Formula; Symmetry; Case; Method; Substitutional energy [eV]
Al3Ga4N7; Cm; substitutional indium on the gallium site (site 4 of 4), 1 of 8 replaced; MACE-MPA-0 (machine-learned potential); 1.47